| formula | symmetry | system | method | result |
|---|---|---|---|---|
| HfO2 | Pca21 | Sn substituting for Hf, 1 in 8 | PBEsol | substitution energy 5.9 eV |
| InSbO3 | No. 148 | 2D slab, 1 layer | PBEsol+D3 | E_vac − E_VBM 5.4 eV |